Computed values

According to PBE0-D3(BJ), the gas-phase reaction BiH2(tBu) → BiH2 + tBu has a d(Bi-C) to the leaving ligand in the reactant of 2.294 angstrom, a sum of Wiberg-Mayer bond orders to the leaving ligand of 0.89, a reciprocal of the compliance constant of the bond that breaks of 153 N/m, a total Bader charge of the departing ligand in the reactant complex of -0.23 e and an electronic dissociation energy to frozen fragments of 211 kJ mol⁻¹. According to PBE0-D3(BJ), the gas-phase reaction Bi(iPr)Cl2 → BiCl2 + iPr has a d(Bi-C) to the leaving ligand in the reactant of 2.265 angstrom, a sum of Wiberg-Mayer bond orders to the leaving ligand of 0.89, a reciprocal of the compliance constant of the bond that breaks of 161 N/m, a total Bader charge of the departing ligand in the reactant complex of -0.20 e and an electronic dissociation energy to frozen fragments of 232 kJ mol⁻¹.